First-principles data

Within r2SCAN, CuGaSi2As4 (Pmn21) (no spin) is found to have a ρ<sub>calc</sub> of 4.83 g/cc and a cohesive energy (E<sub>coh</sub>) of 3.62 eV atom⁻¹. Within r²SCAN+rVV10, Rb<sub>2</sub>OsO<sub>2</sub>Cl<sub>4</sub> (#139) is found to have a ρ<sub>calc</sub> of 4.02 g/cc, an energy relative to competing phases of 4 meV atom⁻¹ and a cohesive energy (E<sub>coh</sub>) of 3.90 eV atom⁻¹.